NF₃ adsorbed on amorphous SiO₂ functionalized with Si-CH₃ groups at 4.1 per nm², intact molecule, surface coverage 0.69 nm^-2; r2SCAN+rVV10 (remark: one small patch, and a learned potential made the glass; at best metastable, as a reacted form is lower in r2SCAN+rVV10); deformation energy of the substrate 0.01 eV; adsorbate preparation energy 0.00 eV; interaction term of the adsorption energy, with adsorbate and surface in their deformed geometries -0.35 eV; ΔE_c,nl on adsorption (nonlocal dispersion term) -0.26 eV; change in zero-point energy upon adsorption 0.02 eV; highest-frequency harmonic mode of the adsorbate 1040 cm-1